{"formula": "MnFeCoNi₉", "sg": "Amm2, #38", "xc": "PBEsol", "density of states within about 0.4 eV of the Fermi energy [states/eV per atom]": 1.094, "spin polarization near the Fermi level [%]": -48.97, "maximum site-projected spin moment [Bohr magnetons]": 3.226}